DFT results

Q: What does RPBE//rev-vdW-DF2 give for cyclo[CCHCH₂CHCHCHCH₂CH]_ads → cyclo[CCCH₂CHCHCHCH₂CH]_ads + H_ads at the rhodium (111) surface (remark: not checked against measurements)?
A: The reaction energy E_rxn, non-interacting separate adsorbates is -0.08 eV.

Q: What does transition-state theory on rev-vdW-DF2//r2SCAN+rVV10 give for the reaction O-H* + ZrCp(NMe2)3 → O-Zr(NMe2)3* + CpH (ZrCp(NMe2)3 = (cyclopentadienyl)tris(dimethylamido)zirconium) on amorphous SiO2 with 4.1 OH per nm² (1.45 nm² cell, gas at 10 Pa) (remark: this method missed its lab check on sticking probabilities; a lower path may exist; includes a surface proton's move; one patch of a glass that a learned potential made; the saddle may be that of another motion; the slab has a lower form; with estimated vibrations)?
A: The log10(net TOF / s⁻¹) at 150 °C, without competing reactions is -10.5, the log10(net TOF / s⁻¹) at 250 °C, without competing reactions is -9.8, the log10(net TOF / s⁻¹) at 350 °C, without competing reactions is -9.4 and the log10(net TOF / s⁻¹) at 450 °C, without competing reactions is -9.0.

Task: estimate the PBE0-D3(BJ)//ωB97X-D3(BJ) result for the gas-phase dissociative ionization e⁻ + SiH3CH2SiH2Me → CH3SiH2CH2SiH2 + H⁺ + 2 e⁻ (parent molecule: 1,3-disilabutane) (remark: not checked against measurements).
Answer: thermodynamic threshold energy at 0 K 17.32 eV

Task: estimate the HSEsol result for Co_Ge in Ge-I (in its lowest form at each charge).
Answer: (−1/0) acceptor level above the valence band 0.11 eV, shift per unit pressure of the (0/-1) defect level measured from the valence band edge, ET − EV 7 meV/GPa and rate of change with pressure of EC − ET for the (0/-1) level 42 meV/GPa
Measurements on Ge (Fd-3m) find a defect level above the valence band of 0.4 eV (for Co, acceptor).

Task: estimate the ωB97M-V//ωB97X-D3(BJ) result for the gas-phase reaction MoO2Br2 + SiCl(OSiH3)3 → MoO2BrCl + SiBr(OSiH3)3 (second reactant: a molecular model of a chloride; surface modeled: silica).
Answer: Eckart tunneling correction factor for the highest transition state at 100 °C 1, Eckart tunneling correction factor for the highest transition state at 200 °C 1, Eckart tunneling correction factor for the highest transition state at 300 °C 1 and Eckart tunneling correction factor for the highest transition state at 400 °C 1

Task: estimate the DFT-HSE06 result for tetragonal (P42/nmc) Hf0.5Zr0.5O2 with Ca on 6.25% of the cation sites and compensating vacancies on 3.12% of the O sites (stress-free, one quasi-random Hf15Zr15Ca2O62 cell) (remark: the same calculation in r2SCAN+rVV10 missed its lab check; the tetragonal cell is distorted, and is tetragonal only on average).
Answer: mean static dielectric constant at fixed strain 34.1, smallest principal static relative permittivity, strain-clamped 25.2, middle principal static relative permittivity at fixed strain 31.5 and maximum principal static dielectric constant, strain-clamped 45.5

Q: What does DFT-PBEsol give for Pca2₁ HfO₂ with 3.12% Mg on cation sites, compensated by vacancies on 1.56% of O sites ((001) film at -1% biaxial strain, one quasi-random Hf31MgO63 cell, lowest unconstrained path found for polarization reversal in 32 formula units) (remark: not checked against measurements; the path passes a structure below both polar states)?
A: The energy barrier for polarization reversal is 29.9 meV per formula unit.

Task: estimate the r2SCAN (VASP) result for Pt on Al's site at the intrinsic stacking fault on (111) in Al (Fm-3m) (relative to its site in the bulk) (remark: not checked against measurements).
Answer: site energy at 1.2 Å from the fault center (hexagonal stacking) 0.058 eV, site energy ΔE in a cubic (ABC) stacking environment, 3.5 Å from the central plane of the planar defect 0.111 eV, site energy ΔE in a cubic (ABC) stacking environment, 5.8 Å from the central plane of the planar defect -0.054 eV and site energy ΔE in a cubic (ABC) stacking environment, 10.4 Å from the central plane of the planar defect -0.019 eV

Task: estimate the scalar-relativistic LDA result for a neutral Ti atom interacting with a neutral Co atom in vacuum (lowest electronic state found, relative to the separate atoms) (remark: not checked against measurements).
Answer: interaction energy at a separation of 0.5 Å 1056.7 eV, interaction energy at a separation of 0.6 Å 530.3 eV, interaction energy at a separation of 0.7 Å 279.4 eV, interaction energy at a separation of 0.8 Å 154.5 eV, interaction energy at a separation of 0.9 Å 87.41 eV and interaction energy at a separation of 1 Å 48.37 eV

Q: What does scalar-relativistic r2SCAN give for a neutral Sc atom interacting with a neutral Bi atom in vacuum (lowest electronic state found)?
A: The highest occupied molecular orbital energy at a separation of 0.3 Å is -5.12 eV, the highest occupied molecular orbital energy at a separation of 0.35 Å is -5.31 eV, the highest occupied molecular orbital energy at a separation of 0.4 Å is -3.70 eV, the highest occupied molecular orbital energy at a separation of 0.45 Å is -3.82 eV, the highest occupied molecular orbital energy at a separation of 0.5 Å is -3.85 eV and the highest occupied molecular orbital energy at a separation of 0.6 Å is -4.05 eV.

Task: estimate the DFT-r2SCAN result for an O atom (bonded to 3 In and 1 Zn; 3.26 Å from the defect) at interstitial H (charge -1; as a hydroxyl; nearest metals In at 2.4 Å, In at 2.5 Å, Ga at 2.6 Å, Zn at 2.7 Å and Zn at 2.8 Å) in amorphous indium gallium zinc oxide with an atomic ratio of In:Ga:Zn = 3:1:2 (remark: not checked against measurements; a learned potential made the glass; metals trap two of the electrons, and in HSE06 such forms are almost never as stable as charge +1; without the cell's charged background, about 0.2 eV higher per unit of positive charge; with the core hole its sign may differ).
Answer: initial-state oxygen 1s core-electron binding energy minus its mean value in the film without defects -0.24 eV and ΔEB(O 1s, initial state) with respect to the same site in the defect-free cell -0.15 eV

Q: What does HSE06 on r2SCAN geometries give for an O atom (bonded to 1 In, 1 Ga and 1 Zn; 2.64 Å from the defect) at an O vacancy holding one H (charge +1; as H on metal; the missing O was bonded to 2 Ga and 1 Zn; nearest metals Zn at 2.0 Å, Ga at 2.5 Å, Ga at 3.3 Å, In at 3.6 Å and In at 3.7 Å) in InGaZnO₄ (amorphous, low density, 4.75 g/cm³) (remark: such values missed their lab check; a learned potential made the glass; includes a lasting rearrangement of the glass)?
A: The oxygen-17 quadrupolar coupling C_Q is 5.58 MHz.